* tetragonal MgHgTe2 (P-4m2, tetragonal): DFT-PBEsol largest normal-mode wavenumber at the simulation cell's Brillouin-zone center 251.8 cm^-1, formation energy referenced to the F-43m phases of HgTe and MgTe 14.21 meV atom⁻¹
* orthorhombic NbMo2 (Cmcm, orthorhombic), at 2 GPa: DFT-HSE06 electronic density of states near the Fermi level (within about 0.2 eV) 0.385 states/eV per atom
* TaVMo2 (C2/m): DFT-HSE06 formation energy per atom -0.1 eV atom⁻¹
* rhombohedral La2Ge2Se (R-3m, rhombohedral), on the lattice of La2Ge2Te: PET-OMAD-S (machine-learned potential) lowest ω_opt(Γ) (< 0 if imaginary) 84.49 cm^-1
* tetradymite-type Hf2PTe2: BEEF-vdW average volume per atom 26 A^3/atom
* trigonal W2CuCS2 (P3m1, trigonal), on the lattice of Nb2CuCS2: DFT-r2SCAN electronic density of states near the Fermi level (within about 0.2 eV) 0.441 states/eV per atom, unscreened plasma energy averaged over polarisation directions 3.157 eV, Drude plasma frequency for light polarized in the basal plane 3.729 eV, c-axis unscreened plasma energy 1.447 eV, product of resistivity and electron mean free path, averaged over directions 18.89 10⁻¹⁶ Ω m², ρλ figure of merit for basal-plane transport 13.65 10⁻¹⁶ Ω m²
* monoclinic tantalum monosulfide (TaS) (Cm, monoclinic): DFT-PBEsol electronic density of states near the Fermi level (within about 0.2 eV) 0.180 states/eV per atom, average vF 2.889 10⁵ m/s, unscreened plasma energy averaged over polarisation directions 1.603 eV, product of resistivity and electron mean free path, averaged over directions 71.59 10⁻¹⁶ Ω m²
* orthorhombic MgSc2Pt2 (Immm, orthorhombic): revTPSS electronic density of states near the Fermi level (within about 0.2 eV) 0.723 states/eV per atom
* orthorhombic SrAg2GaGe (Imm2, orthorhombic): DFT-PBEsol lowest ω_opt(Γ) (< 0 if imaginary) 48.07 cm^-1, electron-phonon interaction constant lambda 0.664, mean free path of electrons at 300 K 5.172 nm
* trigonal lithium indium telluride (LiInTe2) (P-3m1, trigonal), at 2 GPa: PBE0+SOC computed min. direct gap 2.162 eV; vs experiment: LiInTe2 (chalcopyrite, I-42d) at ambient pressure: band gap = 1.46 eV
* cubic Mg4TeSe3 (Pm-3m, cubic), -2% biaxial strain in the (111) plane: PET-OMat-S (machine-learned potential) (remark: without LO-TO splitting) maximum zone-center phonon frequency (no LO-TO splitting) 278 cm^-1
* δ-tungsten mononitride (P-6m2, hexagonal), +2.25% shear strain between [0001] and [1-100]: DFT-HSE06 electronic density of states near the Fermi level (within about 0.2 eV) 0.428 states/eV per atom, average vF 8.348 10⁵ m/s, elastic strain energy 1.900 meV atom⁻¹, shear stress 2.985 GPa
* trigonal RbSnAs (P3m1, trigonal): DFT (LDA) formation energy per atom -0.4 eV atom⁻¹
* In2SnSe (I-42d): DFT-PBEsol formation energy per atom -0.2 eV atom⁻¹
* cubic KSrIrH6 (F-43m, cubic): DFT-HSE06 computed min. direct gap 4.597 eV
* 1T-palladium disulfide (P-3m1, trigonal): r2SCAN+D3(BJ) electronic density of states near the Fermi level (within about 0.4 eV) 0.301 states/eV per atom
* Al (R-3m): WC electronic density of states near the Fermi level (within about 0.4 eV) 0.393 states/eV per atom
* Ga2Al2P3Sb (C2), at 6 GPa: BEEF-vdW lowest ω_opt(Γ) (< 0 if imaginary) 81.14 cm^-1
* rhombohedral LiSnNO (R3m, rhombohedral): RPA@r2SCAN formation energy per atom -1.0 eV atom⁻¹
* tetragonal PbNbNO2 (I4cm, tetragonal): LAK (remark: doubtful: it includes the strain energy of another functional's geometry) formation energy per atom -1.8 eV atom⁻¹
* orthorhombic potassium aurate (KAuO2) (Cmcm, orthorhombic), -1.5% biaxial strain in the (001) plane: DFT-r2SCAN static εr 6
* cubic MgZn3Te4 (P-43m, cubic): DFT-r2SCAN (remark: without LO-TO splitting) maximum zone-center phonon frequency (no LO-TO splitting) 267 cm^-1
* hexagonal Mn3Pb (P6_3/mmc, hexagonal): SevenNet-0 (machine-learned potential) lowest ω_opt(Γ) (< 0 if imaginary) 62.00 cm^-1
* tetragonal Nb3Ru4Mo (P4/mmm, tetragonal): DFT-r2SCAN average volume per atom 16 A^3/atom
* orthorhombic Li2Ni4As3P (Amm2, orthorhombic): PET-OMat-S (machine-learned potential) transverse sound velocity vt of the polycrystalline aggregate 1.913 km s⁻¹, elastic Debye temperature θD 261.6 K
* cubic SrPbFeTaO6 (F-43m, cubic): DFT-HSE06 (remark: not the ground state) formation energy per atom -2.3 eV atom⁻¹
* TiSiC2 (P-4m2), +2% uniaxial strain along [001]: DFT-PBEsol elastic strain energy 3.080 meV atom⁻¹, uniaxial stress (+ tensile, − compressive) 4.463 GPa
* tetragonal Li2HgS2 (I4/mmm, tetragonal): DFT-PBEsol (remark: without LO-TO splitting) maximum zone-center phonon frequency (no LO-TO splitting) 370 cm^-1
* monoclinic TeSe2 (C2, monoclinic), -0.8% uniaxial strain along [010]: LDA (VWN) computed min. direct gap 0.975 eV
* orthorhombic scandium(III) selenide (Sc2Se3) (Immm, orthorhombic), +0.5% uniaxial strain along [010]: DFT-r2SCAN (remark: without LO-TO splitting) maximum zone-center phonon frequency (no LO-TO splitting) 281 cm^-1
* trigonal SrSnF6 (P312, trigonal): SevenNet-l3i5 (machine-learned potential) formation energy per atom -3.1 eV atom⁻¹
* rhombohedral nickel(II) telluride (NiTe) (R-3m, rhombohedral), +1% uniaxial strain along [1-100]: r2SCAN+D3(BJ) (remark: without LO-TO splitting) maximum zone-center phonon frequency (no LO-TO splitting) 248 cm^-1